DFT results

Compound; Symmetry; Case; Theory; Remark; Result
(010)-oriented AgBaBiTe3 surface; P21/m; film thickness 4.5 Å; r2SCAN; -; ionization potential 4.94 eV
Au4Ba7Ca4Zr; Cm; intermediate pair configuration; r2SCAN; doubtful: the reference from which the result counts may be unsound; pairwise interaction energy ΔE_int (positive = repulsive) 0.019 eV
Au4CeZn2; I4/mmm; -; PBEsol+SOC; -; "electronic density of states near the Fermi level (within about 0.4 eV) 1.362 states/eV per atom; maximum spin magnetic moment on a single atom 0.363 μB; maximum absolute site-resolved orbital moment m_orb 0.363 μB"
Ge3NiY2; P6/mmm; neutral V(Ge) defect, periodic cell with 24 atoms; SOGGA; -; electronic density of states near the Fermi level (within about 0.4 eV) 0.488 states/eV per atom
Ag3InO8P2; C2/m; -; r2SCAN; -; formation energy -1.71 eV per atom
Co4FeGe; -; (100)-oriented film, with a thickness of about 15 Å, orientation given in the ordered crystal's own axes; SOGGA; -; net magnetization 1.32 μB/atom
C2CsI3N2; Pmmn; O(N) defect, 1 of 8 replaced; PBEsol; -; "total spin magnetic moment of the cell 1 μB; maximum spin magnetic moment on a single atom 0.301 μB"
Rb3HCl2; -; (11-20) film, about 9 Å thick ({110} on the underlying cubic axes), with Tl for the outermost Rb; PBEsol; -; ionization potential 4.06 eV
ordered Ga0.5Al0.5Sb; Pmm2; neutral V(Al) defect (site 1 of 3), periodic cell with 24 atoms; r²SCAN+rVV10; -; "calculated width of the largest electronic gap close to EF 0.591 eV; calculated highest occupied to lowest unoccupied eigenvalue gap 0.000 eV"
Al4Ge2La2Rh; C2/m; neutral H(i) defect, periodic cell with 36 atoms; HSE06; -; electronic density of states near the Fermi level (within about 0.4 eV) 0.304 states/eV per atom
CoMoO6Te; -; neutral V(Co) defect in a sheet, periodic cell with 36 atoms; PBEsol; not the ground state; "total spin magnetic moment of the cell 11 μB; maximum spin magnetic moment on a single atom 2.774 μB"
S2Se2SnV; P-3m1; -; MS0; -; "electronic density of states near the Fermi level (within about 0.4 eV) 0.257 states/eV per atom; DOS spin polarization near EF 76.23 %; maximum spin magnetic moment on a single atom 1.419 μB"
ordered Mg0.25Cd0.25Zn0.5O; I-4; N(O) defect, 1 of 16 replaced; PBEsol; -; substitution energy E_sub 4.78 eV
(110)-oriented BaPdTe surface; I41md; film thickness 11.4 Å; r2SCAN; -; "nearest-neighbor distance averaged over all atoms 2.874 Å; separation of the film's two opposite outermost atomic planes 10.21 Å; shortest interatomic contact 2.604 Å"
BaGa2Ge2; Cmcm; (110) surface, 12.2 Å film; optB88-vdW; doubtful: it includes the strain energy of another functional's geometry; specific surface energy 0.81 J/m2
Nb2Se6Ti; -; Cl(Se) defect (next to 1 Nb and 2 Ti) in a sheet, 1 of 18 replaced; r²SCAN+rVV10; -; electron work function 5.29 eV
(10-11)-oriented MgZr2 surface; C2/m; film thickness 13.7 Å; r2SCAN; -; calculated band gap Eg 0.00 eV
Zn2HfSiO6; R3; -; RPA@r²SCAN; -; formation energy -2.63 eV per atom
Cr2Rh; Fd-3m; -; HSE12s; -; electronic density of states near the Fermi level (within about 0.4 eV) 0.457 states/eV per atom
Sc3Bi2Se; C2/m; neutral Se vacancy, 36-atom cell; HISS; -; electronic density of states near the Fermi level (within about 0.4 eV) 0.342 states/eV per atom
(10-11)-oriented Ni9W4 surface; R-3m; film thickness 3.9 Å; HSE06; -; electronic density of states near the Fermi level (within about 0.2 eV) 0.653 states/eV per atom
(001)-oriented Co6Cu surface; C2/m; film thickness 14.7 Å; HSE06; -; calculated band gap Eg 0.00 eV
(11-20)-oriented KLaSSe surface; R3m; film thickness 10.8 Å; LDA; -; ionization potential 4.55 eV
Al2Co8TiW; P3m1; neutral V(Co) defect (site 4 of 4), 36 atoms per supercell, pure elements as reference; r2SCAN; -; formation enthalpy 1.14 eV